Simulation summary

Calculations on Li2Sc3Zr5N9 (P2/m) with r²SCAN yield a volume of 11.3 Å³ per atom.
With r²SCAN, we obtain for orthorhombic Bi₂Ca₃Fe₂O₉ (No. 36) a volume of 14.7 Å³ per atom.